Calculations on the band of the O-H stretch of weakly hydrogen-bonded OH bonded to Si (the lower in wavenumber of 2 such; one mode per cell) at the reacting site after the step O-SiMe3* + AlMe3 → O-AlMe2* + SiMe4 (earlier: SiMe3(NMe2) binds at O-H and loses NMe2 as HNMe2) on α-cristobalite SiO<sub>2</sub>(101) surface with 4.9 single silanol groups per nm² (1.6 nm² cell) with DFT (PBEsol) (remark: not checked against measurements; the product may have lower forms; rough, from few k-points) yield an absolute IR intensity A per cell (E ∥ surface, both directions summed) of 490 km/mol.